{"compound": "Pt5Ni", "space_group": "Cmmm", "system": "(010) surface, 17.4 Å film", "method": "rMS-RPBEl", "vacuum work function [eV]": 5.50}
{"compound": "Zr4VCN4", "space_group": "I4mm", "system": "(110) face, 9.0 Å film", "method": "PBEsol", "vacuum work function [eV]": 2.56}
{"compound": "Au5Ag", "system": "(10-10) film, about 9 Å thick ({11-20} on the underlying hexagonal axes)", "method": "HSE06", "vacuum work function [eV]": 4.89}
{"compound": "UPAs", "space_group": "P4/nmm", "system": "(100) face, 9.5 Å film", "method": "r2SCAN", "vacuum work function [eV]": 3.94}
{"compound": "Ta5Nb2Ni6", "system": "(10-11) film, about 8 Å thick (on the ordered crystal's own axes), with V for the outermost Nb", "method": "r2SCAN", "vacuum work function [eV]": 4.45}
{"compound": "BaPdAlSi2", "space_group": "I-4m2", "system": "(100) face, 6.4 Å film", "method": "r2SCAN+rVV10", "vacuum work function [eV]": 3.70}
{"compound": "Mn2CoZn", "space_group": "P4mm", "system": "(110) face, 6.0 Å film", "method": "HSE06", "remark": "doubtful", "vacuum work function [eV]": 4.62}
{"compound": "Ba2AgCu", "space_group": "R3m", "system": "(11-20) surface, 6.9 Å film", "method": "r2SCAN", "vacuum work function [eV]": 2.60}
{"compound": "TiRuPtAl", "space_group": "P4mm", "system": "(110) surface, 8.9 Å film", "method": "HSE06", "vacuum work function [eV]": 4.60}
{"compound": "Ca3Mg4Y2", "system": "(0001)-cut slab, about 10 Å thick (on the ordered crystal's own axes)", "method": "PBEsol+SOC", "vacuum work function [eV]": 2.65}
{"compound": "W2RuNi", "space_group": "I4/mmm", "system": "(100) face, 7.6 Å film", "method": "HSE06", "vacuum work function [eV]": 4.59}
{"compound": "Pd2AgCu3", "system": "(101) film, about 8 Å thick ({310} on the underlying cubic axes), with Ni for the outermost Cu", "method": "HSE06", "vacuum work function [eV]": 4.27}
{"compound": "MgAuBiTe3", "space_group": "P2_1/m", "system": "(100) face, 8.4 Å film", "method": "r2SCAN", "vacuum work function [eV]": 3.87}
{"compound": "YbRu2Ge2", "space_group": "I4/mmm", "system": "(100) face, 8.4 Å film", "method": "LDA", "vacuum work function [eV]": 4.51}
{"compound": "SrRhZn", "system": "(100) film, about 9 Å thick (on the ordered crystal's own axes), with Co for the outermost Rh", "method": "r2SCAN", "vacuum work function [eV]": 3.01}
{"compound": "CaAuAl", "space_group": "P4/nmm", "system": "(100) face, 19.3 Å film", "method": "WC", "vacuum work function [eV]": 3.58}